First-principles data

Crystal & Functional & Remark & Result \\
\hline
Fm-3m TiN(100) on F-43m CdTe(100) & r2SCAN+rVV10 & this method failed a lab check: work of separation & ideal work of separation 0.535 J/m² \\
I4/mcm Fe2B(001)/P-6m2 MoP(10-10) interface & r2SCAN+rVV10 & - & ideal work of separation 4.46 J/m²; smallest cross-interface atomic separation 2.23 Å; ΔΦ (Fe2B relative to MoP) -0.621 eV \\
R-3c Ga2O3(0001)/P42/nmc ZrO2(001) interface, lattice match 2 & r2SCAN+rVV10 & - & ideal work of separation 1.15 J/m²; smallest cross-interface atomic separation 1.90 Å; potential step due to the interface dipole -0.0206 eV \\
R-3m Sr2NBr(10-14)/F-43m InP(110) interface & r2SCAN+rVV10 & - & ideal work of separation 0.769 J/m²; smallest cross-interface atomic separation 2.23 Å; potential step due to the interface dipole -2.11 eV \\
I4/mmm MoSi2(110)/Cc Ga2Se3(010) interface & r2SCAN+rVV10 & this method failed a lab check: work of separation & ideal work of separation 1.11 J/m² \\
I-42d MgSiAs2(110)/P-4m2 Si3Ge(210) [diamond structure (310)] interface & r2SCAN+rVV10 & - & ideal work of separation 1.78 J/m²; smallest cross-interface atomic separation 2.38 Å; potential step due to the interface dipole -0.314 eV \\
R-3m KSmS2(10-14)/Pnnm In4Te3(010) interface & r2SCAN+rVV10 & - & ideal work of separation 0.283 J/m²; smallest cross-interface atomic separation 2.84 Å; potential step due to the interface dipole -1.06 eV \\
Pm-3m YPd3(100)/R3m InSe(0001) interface & r2SCAN+rVV10 & this method failed a lab check: work of separation & ideal work of separation 1.19 J/m² \\